With r²SCAN+rVV10, we obtain for TaZrHfTe6 [Cm, monoclinic] a density of states within about 0.4 eV of the Fermi level of 0.433 states/eV per atom.
With HSE12, we obtain for a Hf(Nb) center in NbTa2CrC4 [R3m, rhombohedral] (substitution level 1/4) a density of states within about 0.4 eV of the Fermi level of 0.201 states/eV per atom, a spin polarisation near the Fermi level of -4.57 %, a net spin moment of the cell of 10.23 μB and a largest spin moment on one atom of 2.556 μB.
With HSE06, we obtain for a Cu(Nb) center in A15 AlNb3 (substitution level 1/24) a density of states within about 0.4 eV of the Fermi level of 0.795 states/eV per atom.
Calculations on Sn3Pd12Ta [P4/mmm, tetragonal] with r²SCAN yield a density of states within about 0.4 eV of the Fermi level of 0.279 states/eV per atom.
With PBEsol, we obtain for a V(Mo)^0 center (site 1 of 3) in ordered W0.125Mo0.875 [R-3m, rhombohedral] (32-atom supercell) (remark: doubtful) a density of states within about 0.4 eV of the Fermi level of 0.604 states/eV per atom.
Calculations on Ga2LaGe2 [P-3m1, trigonal] with r²SCAN+D3(BJ)+SOC yield a density of states within about 0.4 eV of the Fermi level of 0.318 states/eV per atom.
Calculations on Sr substituting for La in La4Rh [I41/amd] (1 in 24) with rev-vdW-DF2 yield a density of states within about 0.4 eV of the Fermi level of 1.304 states/eV per atom.
With LDA, we obtain for TiWSiGe3 [C2, monoclinic] a density of states within about 0.4 eV of the Fermi level of 0.406 states/eV per atom.